Simulation summary

Crystal & Symmetry & Case & Functional & Result \\
\hline
orthorhombic Sc$_3$Ir$_2$Ag & Cmmm & - & PBEsol & formation energy per atom -0.77 eV atom⁻¹ \\
orthorhombic RhAsSe & Pca2$_1$ & - & N12 & V/N 17.2 Å³/atom \\
InAl3P3Sb & Pmm2 & -3% biaxial strain in the (001) plane & r²SCAN-L & V/N 22.9 Å³/atom \\
CoMn7 & Fm-3m & - & PBEsol & bulk modulus K 259 GPa \\